Simulation summary

Ag2 Cu1 O4 P1 (P1, #1), +1.6% uniaxial deformation along [001]
functional: PBEsol
hole mass (harmonic mean over directions): 2.392 m_e
energy relative to the unstrained cell: 0.444 meV/atom
uniaxial stress, positive in tension: 0.922 GPa

Mg2 Mn1 S6 Sc2 (C2/m, #12)
functional: r2SCAN
remark: doubtful
hole mass (harmonic mean over directions): 1.491 m_e